{"compound": "Sc-Mn-Sn compound Sc2Mn3Sn", "space_group": "C2/m", "method": "HSE06", "density of states within about 0.4 eV of the Fermi level [states/eV per atom]": 0.476, "spin polarisation near the Fermi level [%]": -37.15, "largest spin moment on one atom [μB]": 4.320}
{"compound": "ordered CaCdSi0.25Ge0.75", "space_group": "I4mm", "method": "LDA", "remark": "doubtful", "density of states within about 0.4 eV of the Fermi level [states/eV per atom]": 0.265}